Calculations on Pb2CrF7 [P21/c] with r2SCAN+U yield an average electron effective mass of 3.60 m_0. Calculations on La3NiIn [C2/m] with r2SCAN meta-GGA yield an enthalpy of formation of -0.38 eV per atom.